{"compound": "monoclinic EuYF5", "space_group": "C2/c, monoclinic", "method": "r²SCAN", "mean electron mass [m_e]": 0.96}
{"compound": "monoclinic C6H4Cl2N2O2", "space_group": "P2_1/c, monoclinic", "method": "r²SCAN+rVV10", "mean electron mass [m_e]": 5.70}
{"compound": "rhombohedral Ag2MgMnCl6", "space_group": "R3, rhombohedral", "method": "r²SCAN+U", "mean electron mass [m_e]": 0.36}
{"compound": "tetragonal AuAsO4", "space_group": "I-4, tetragonal", "method": "r²SCAN", "mean electron mass [m_e]": 3.60}
{"compound": "monoclinic InTcI6", "space_group": "C2/m, monoclinic", "method": "r²SCAN+rVV10", "mean electron mass [m_e]": 2.50}
{"compound": "CaLa2HfO6", "space_group": "R3", "method": "r²SCAN", "mean electron mass [m_e]": 6.50}
{"compound": "Rb3KBe2F8", "space_group": "P-3m1", "method": "r²SCAN", "mean electron mass [m_e]": 0.54}
{"compound": "monoclinic C14H10F2N2", "space_group": "P2_1/c, monoclinic", "method": "r²SCAN+rVV10", "mean electron mass [m_e]": 7.30}